Computed values

* orthorhombic NdNiGe2 (space group Cmcm): r2SCAN meta-GGA ε2 at 0.5 eV excluding the intraband (Drude) term 45, ε2 at 0.75 eV excluding the intraband (Drude) term 26, ε2 at 1 eV excluding the intraband (Drude) term 20, ε2 at 1.25 eV excluding the intraband (Drude) term 20, ε2 at 1.5 eV excluding the intraband (Drude) term 19, ε2 at 2 eV excluding the intraband (Drude) term 16
* monoclinic W3MoAl (space group C2/m): r2SCAN meta-GGA ε2 at 0.5 eV excluding the intraband (Drude) term 39, ε2 at 0.75 eV excluding the intraband (Drude) term 38, ε2 at 1 eV excluding the intraband (Drude) term 30, ε2 at 1.25 eV excluding the intraband (Drude) term 27, ε2 at 1.5 eV excluding the intraband (Drude) term 29, ε2 at 2 eV excluding the intraband (Drude) term 33
* tetragonal Ti3Pd5 (space group P4/mmm): r2SCAN meta-GGA ε2 at 3 eV excluding the intraband (Drude) term 21, ε2 at 5 eV excluding the intraband (Drude) term 8.8
* ScTi2NiIr2Al3 (space group Amm2): r2SCAN meta-GGA ε2 at 3 eV excluding the intraband (Drude) term 18, ε2 at 5 eV excluding the intraband (Drude) term 9.3
* Cu2Ag5Zn4 (space group C2/m): r2SCAN meta-GGA ε2 at 0.5 eV excluding the intraband (Drude) term 85, ε2 at 0.75 eV excluding the intraband (Drude) term 41, ε2 at 1 eV excluding the intraband (Drude) term 25, ε2 at 1.25 eV excluding the intraband (Drude) term 18, ε2 at 1.5 eV excluding the intraband (Drude) term 14, ε2 at 2 eV excluding the intraband (Drude) term 7.5
* Ti10PtSb5 (space group I422): r2SCAN meta-GGA ε2 at 3 eV excluding the intraband (Drude) term 14, ε2 at 5 eV excluding the intraband (Drude) term 11
* orthorhombic Hf3S (space group Cmcm): r2SCAN meta-GGA ε2 at 0.5 eV excluding the intraband (Drude) term 53, ε2 at 0.75 eV excluding the intraband (Drude) term 36, ε2 at 1 eV excluding the intraband (Drude) term 31, ε2 at 1.25 eV excluding the intraband (Drude) term 29, ε2 at 1.5 eV excluding the intraband (Drude) term 23, ε2 at 2 eV excluding the intraband (Drude) term 24
* monoclinic BaZnAs (space group C2/m): r2SCAN+rVV10 ε2 at 3 eV excluding the intraband (Drude) term 13, ε2 at 5 eV excluding the intraband (Drude) term 7.7
* hexagonal SmPtP (space group P-6m2): r2SCAN meta-GGA ε2 at 0.5 eV excluding the intraband (Drude) term 15, ε2 at 0.75 eV excluding the intraband (Drude) term 20, ε2 at 1 eV excluding the intraband (Drude) term 12, ε2 at 1.25 eV excluding the intraband (Drude) term 7.9, ε2 at 1.5 eV excluding the intraband (Drude) term 18, ε2 at 2 eV excluding the intraband (Drude) term 12
* orthorhombic NiRhPt (space group Cmcm): r2SCAN meta-GGA ε2 at 0.5 eV excluding the intraband (Drude) term 141, ε2 at 0.75 eV excluding the intraband (Drude) term 75, ε2 at 1 eV excluding the intraband (Drude) term 53, ε2 at 1.25 eV excluding the intraband (Drude) term 43, ε2 at 1.5 eV excluding the intraband (Drude) term 34, ε2 at 2 eV excluding the intraband (Drude) term 24
* Cr4GaAl (space group P4/mmm): r2SCAN meta-GGA ε2 at 0.5 eV excluding the intraband (Drude) term 18, ε2 at 0.75 eV excluding the intraband (Drude) term 19, ε2 at 1 eV excluding the intraband (Drude) term 21, ε2 at 1.25 eV excluding the intraband (Drude) term 27, ε2 at 1.5 eV excluding the intraband (Drude) term 27, ε2 at 2 eV excluding the intraband (Drude) term 21
* CsCl-type ZrRh: r2SCAN meta-GGA ε2 at 3 eV excluding the intraband (Drude) term 11, ε2 at 5 eV excluding the intraband (Drude) term 12
* monoclinic Pd2Cu2Ag2Au (space group C2/m): r2SCAN meta-GGA ε2 at 3 eV excluding the intraband (Drude) term 9.4, ε2 at 5 eV excluding the intraband (Drude) term 4.5
* HfTiC (space group Pmmn): r2SCAN meta-GGA ε2 at 0.5 eV excluding the intraband (Drude) term 39, ε2 at 0.75 eV excluding the intraband (Drude) term 33, ε2 at 1 eV excluding the intraband (Drude) term 25, ε2 at 1.25 eV excluding the intraband (Drude) term 22, ε2 at 1.5 eV excluding the intraband (Drude) term 20, ε2 at 2 eV excluding the intraband (Drude) term 14
* hexagonal Nb4InC2O (space group P-6m2): r2SCAN meta-GGA ε2 at 0.5 eV excluding the intraband (Drude) term 80, ε2 at 0.75 eV excluding the intraband (Drude) term 48, ε2 at 1 eV excluding the intraband (Drude) term 35, ε2 at 1.25 eV excluding the intraband (Drude) term 24, ε2 at 1.5 eV excluding the intraband (Drude) term 20, ε2 at 2 eV excluding the intraband (Drude) term 17
* orthorhombic TaNiRhIr (space group Pmmm): r2SCAN meta-GGA ε2 at 3 eV excluding the intraband (Drude) term 28, ε2 at 5 eV excluding the intraband (Drude) term 10
* MoCr2Ge (space group P42/mmc): r2SCAN meta-GGA ε2 at 0.5 eV excluding the intraband (Drude) term 62, ε2 at 0.75 eV excluding the intraband (Drude) term 43, ε2 at 1 eV excluding the intraband (Drude) term 38, ε2 at 1.25 eV excluding the intraband (Drude) term 34, ε2 at 1.5 eV excluding the intraband (Drude) term 31, ε2 at 2 eV excluding the intraband (Drude) term 24
* Y3Pt2Zn4 (space group C2/m): r2SCAN meta-GGA ε2 at 0.5 eV excluding the intraband (Drude) term 88, ε2 at 0.75 eV excluding the intraband (Drude) term 58, ε2 at 1 eV excluding the intraband (Drude) term 39, ε2 at 1.25 eV excluding the intraband (Drude) term 25, ε2 at 1.5 eV excluding the intraband (Drude) term 20, ε2 at 2 eV excluding the intraband (Drude) term 11
* orthorhombic Y6ZnS4 (space group Cmcm): r2SCAN meta-GGA ε2 at 0.5 eV excluding the intraband (Drude) term 59, ε2 at 0.75 eV excluding the intraband (Drude) term 36, ε2 at 1 eV excluding the intraband (Drude) term 26, ε2 at 1.25 eV excluding the intraband (Drude) term 21, ε2 at 1.5 eV excluding the intraband (Drude) term 18, ε2 at 2 eV excluding the intraband (Drude) term 9.5
* orthorhombic Ag2AuZn2 (space group Immm): r2SCAN meta-GGA ε2 at 3 eV excluding the intraband (Drude) term 6.7, ε2 at 5 eV excluding the intraband (Drude) term 3.6
* orthorhombic Sc5As4Te (space group Immm): r2SCAN meta-GGA ε2 at 0.5 eV excluding the intraband (Drude) term 13, ε2 at 0.75 eV excluding the intraband (Drude) term 4.3, ε2 at 1 eV excluding the intraband (Drude) term 4.5, ε2 at 1.25 eV excluding the intraband (Drude) term 7.7, ε2 at 1.5 eV excluding the intraband (Drude) term 9.5, ε2 at 2 eV excluding the intraband (Drude) term 10
* cubic ZrPdAgIn (space group F-43m): r2SCAN meta-GGA ε2 at 3 eV excluding the intraband (Drude) term 11, ε2 at 5 eV excluding the intraband (Drude) term 12
* hexagonal YAl5 (space group P6_322): r2SCAN meta-GGA ε2 at 3 eV excluding the intraband (Drude) term 16, ε2 at 5 eV excluding the intraband (Drude) term 4.9
* orthorhombic Zr6ON2 (space group Pnnm): r2SCAN meta-GGA ε2 at 0.5 eV excluding the intraband (Drude) term 50, ε2 at 0.75 eV excluding the intraband (Drude) term 30, ε2 at 1 eV excluding the intraband (Drude) term 28, ε2 at 1.25 eV excluding the intraband (Drude) term 21, ε2 at 1.5 eV excluding the intraband (Drude) term 20, ε2 at 2 eV excluding the intraband (Drude) term 15